zinc-blende boron phosphide (space group F-43m, No. 216), N interstitial (N_i), charge state -1
functional: HSE06
remark: from a small supercell, whose images affect the defect strongly
shortest N–B interatomic distance: 1.40 Å
shortest N–P interatomic distance: 1.55 Å
N–P distance to the 2nd nearest P atom: 2.19 Å
N–B distance to the 2nd nearest B atom: 2.39 Å